Calculated properties

Task: estimate the HISS result for Bi2O3 (space group Pbcn).
Answer: calculated direct band gap 3.586 eV
Measurements on Bi2O3 (β, tetragonal, P-421c) find a band gap of 2.58 eV.